Computed values

## MnMgB₄ (Cmmm)
r2SCAN results
volume: 8.7 Å³ per atom